Q: What does r²SCAN give for MgInSn₄ (No. 14)?
A: The width of hyperbolic range is 0.00 eV and the mean interband ε2 from 800 to 2500 nm is 85.